Fe$_6$PtGe in P4/mmm, -2.4% uniaxial strain along [001]
functional: revPBE
net magnetic moment: 1.83 μB per atom